{"compound": "surface reaction CH3CH2I_ads → CH3CHI_ads + H_ads on Rh(111) with 3.0 × 10¹⁴ cm⁻² of preadsorbed PF3", "system": "1.01 nm² cell", "method": "r2SCAN+rVV10//rev-vdW-DF2", "remark": "the same calculation in rev-vdW-DF2 missed its lab check on clean surfaces' barriers; the barrier may be too high, as the path starts above the reactants' lowest state; only an estimate, as no saddle converged; the slab's lower magnetic state isn't used; a reactant or product has no intact minimum; further bonds break past the saddle", "activation energy from the adsorbed reactant [eV]": 0.76}
{"compound": "dmbd release from adsorbed Ru(dmbd)(CO)3, Ru(dmbd)(CO)3* → Ru(CO)3* + dmbd*, on Ru(0001) at a NH precoverage of 7.5 nm⁻²", "system": "1.59 nm² cell, dmbd: 2,3-dimethylbutadiene", "method": "rev-vdW-DF2", "remark": "this method missed its lab check on clean surfaces' barriers; a ligand is bound by another atom than usual; the layer has a lower arrangement that the search missed; a lower path may have been missed; only an estimate, as no saddle converged", "activation energy from the adsorbed reactant [eV]": 1.28}
{"compound": "Co(CH2CHCH2)(CO)3* → Co(CH2CHCH)(CO)3* + H* on Co/Si-terminated CoSi(100) with 3.8 preadsorbed CO per nm²", "system": "1.56 nm² cell", "method": "r2SCAN+rVV10//rev-vdW-DF2", "remark": "the same calculation in rev-vdW-DF2 missed its lab check on clean surfaces' barriers; the slab's lower magnetic state isn't used", "activation energy from the adsorbed reactant [eV]": 1.16, "E_a of the reverse step, with the products adsorbed apart as the reference [eV]": 1.31, "E_TS − E(gas-phase reactant) [eV]": -1.40}
{"compound": "reaction Ru(dmbd)(CO)3* → Ru(dmbd)(CO)2* + CO* on Al-terminated RuAl(100) precovered with 1.9 CH3CH(CH2)CH3 per nm²", "system": "1.61 nm² cell, dmbd: 2,3-dimethylbutadiene", "method": "rev-vdW-DF2", "remark": "this method missed its lab check on clean surfaces' barriers; the saddle has no imaginary mode on a rigid slab", "activation energy from the adsorbed reactant [eV]": 0.57, "transition-state energy relative to that on the clean surface, both referenced to the gas phase [eV]": -0.32}
{"compound": "reaction Ti(CH3)2Cp2* → Ti(CH2)(CH3)Cp2* + H* on Si-terminated C54-TiSi2(111) precovered with 13.2 H per nm²", "system": "1.82 nm² cell", "method": "RPBE//rev-vdW-DF2", "remark": "the surface itself rearranges; the layer rearranges into a lower form than its reference; the layer has a lower arrangement that the search missed; the barrier may be too high, as the path starts above the reactants' lowest state; counts from the reactant's rearranged layer; the top may be too high, as its layer is in a higher form than the reactant's; the search may have missed a lower arrangement of the layer; may include a further rebuilding of the surface; only an estimate, as no saddle converged; the reactant is unbound in this method, so this means little", "activation energy from the adsorbed reactant [eV]": 2.24}
{"compound": "reaction Al(C2H5)2(EtCp)* → Al(C2H5)(EtCp)* + C2H5* on Al/Co-terminated CoAl(110)", "method": "RPBE//rev-vdW-DF2", "remark": "an adsorbate's ring lies on the surface, and has nearly left its metal", "activation energy from the adsorbed reactant [eV]": 0.04}
{"compound": "bond scission in HCOOH* to give HCO* and OH* on Ir(111) with a pre-existing CH2CHCH2 adlayer of density 2.9 nm⁻²", "system": "1.03 nm² cell", "method": "RPBE//rev-vdW-DF2", "remark": "the reactant is unbound in this method, so this means little", "activation energy from the adsorbed reactant [eV]": 0.79}
{"compound": "reaction Mo(C6H6)* → Mo(cyclo[CCHCHCHCHCH])* + H* on Mo(321)", "method": "optB88-vdW//rev-vdW-DF2", "remark": "the same calculation in rev-vdW-DF2 missed its lab check; an adsorbate's ring lies on the surface, and has nearly left its metal; the barrier may be too low, as DFT didn't follow the whole path", "activation energy from the adsorbed reactant [eV]": 0.76}